1. strontium sulfide (SrS3) [Aea2], using the BaS3 cell parameters: DD-RSH-CAM calculated band gap 2.96 eV
2. L12 TaIr3 [Pm-3m]: vdW-DF-cx calculated band gap 0.00 eV
3. ordered LiAlS0.5Se1.5 [C2]: r2SCAN+rVV10+SOC calculated band gap 3.44 eV
4. AlBN2 [P-4m2], +2% biaxial strain in (001), no Poisson relaxation: DD-r2SCANH calculated band gap 4.81 eV